First-principles data

orthorhombic ZrPb₂O₆ in C222 by SCAN (remark: doubtful) -> direction-averaged hole mass m_h (harmonic mean) 7.180 m_e
rhombohedral KNaSb₂O₆ in R3 by DFT-PBE (remark: doubtful) -> direction-averaged hole mass m_h (harmonic mean) 4.986 m_e
tetragonal KLaHfO₄ in P4/nmm by DFT-PBEsol (remark: doubtful) -> direction-averaged hole mass m_h (harmonic mean) 6.197 m_e
HfMoO5 in Pm by DFT-r2SCAN -> direction-averaged hole mass m_h (harmonic mean) 2.018 m_e